First-principles data

hybrid DFT (HSE06) run on GaCu2BS4 in I-4, +3% uniaxial strain parallel to [100] (remark: without LO-TO splitting) finished: highest phonon wavenumber at q = 0 (without LO–TO splitting) = 637 cm⁻¹